Simulation summary

O at the symmetric [1-210] tilt grain boundary with (10-11) boundary plane in hcp Ti, solute coverage of one atom per 0.78 nm² by RPBE (remark: only its sign in r2SCAN was checked against measurements; the host has moments that may be an artifact) -> change in Griffith work of interfacial separation per solute atom (Rice-Wang, negative if embrittling), solute at the energetically preferred site on either fracture surface -0.34 eV
Th at the Ir(111)‖3C-SiC(111) coincidence interface, SiC being Si-terminated, area per solute 0.77 nm², supercell with 4:3 surface cells, rotation angle 30°, in-plane strains in SiC of 1.9% and 1.9% by PBEsol (remark: the same calculation in r2SCAN missed its lab check; an idealized interface, with no sites tried inside the SiC; the conductor would break within itself first; includes a transfer of charge that parted faces wouldn't have) -> solute-induced change in the work of separation per solute atom in the Rice-Wang model, solute on the SiC side after fracture (negative = embrittling) 0.16 eV
W substituting for Ir at the Σ5 (310)[001] symmetric tilt grain boundary in CsCl-type IrAl, one solute atom per 0.85 nm² by RPBE (remark: not checked against measurements) -> Rice-Wang strengthening energy per solute atom (positive = strengthening, negative = embrittling), solute left at its as-cleaved site 1.30 eV
WSi2 (C11b) (211) twin boundary with Cu on W sites, solute coverage of one atom per 0.85 nm² by r2SCAN (remark: not checked against measurements) -> change in Griffith work of interfacial separation per solute atom (Rice-Wang, negative if embrittling), solute at the energetically preferred site on either fracture surface -1.86 eV, solute-induced change in work of separation, with the solute at its most stable site on either fracture surface -0.35 J/m2, free surface segregation energy E_seg (bulk WSi2 substitutional reference, solute in its lowest-energy site on either fracture surface, exothermic negative) -2.88 eV
P segregant at the Ti-terminated Ir(111)/TiN(111) coincidence interface, area per solute 1.02 nm², supercell with 16:13 surface cells, rotation angle 13.9°, in-plane strains in TiN of 0.8% and 0.8% by PBEsol (remark: the same calculation in r2SCAN missed its lab check; an idealized interface, with no sites tried inside the TiN; the conductor would break within itself first) -> solute-induced change in the work of separation per solute atom in the Rice-Wang model, solute on the TiN side after fracture (negative = embrittling) -2.12 eV
Sn solute atom at the [001] symmetric tilt Σ5 (210) grain boundary in face-centred cubic Rh, solute coverage of one atom per 0.81 nm² by RPBE (remark: only its sign in r2SCAN was checked against measurements) -> change in Griffith work of interfacial separation per solute atom (Rice-Wang, negative if embrittling), solute at the energetically preferred site on either fracture surface -1.13 eV
Ge at the Σ3 (111)[1-10] symmetric tilt grain boundary in fcc Cu, one solute atom per 0.66 nm² by r2SCAN (remark: only its sign was checked against measurements) -> change in Griffith work of interfacial separation per solute atom (Rice-Wang, negative if embrittling), solute at the energetically preferred site on either fracture surface -0.83 eV, solute-induced change in work of separation, with the solute at its most stable site on either fracture surface -0.20 J/m2
As_Si substitutional defect at the Σ5 (210)[001] symmetric tilt GB in NiSi2 (fluorite), solute coverage of one atom per 1.30 nm² by PBEsol (remark: not checked against measurements; the cut leaves faces that lie above the crystal's plain ones) -> Rice-Wang strengthening energy per solute atom (positive = strengthening, negative = embrittling), solute left at its as-cleaved site -0.42 eV